DFT results

DFT-HSE06 predicts that Ba4AlGaTe8 [Pm, no. 6] has a calculated band gap of 0.00 eV.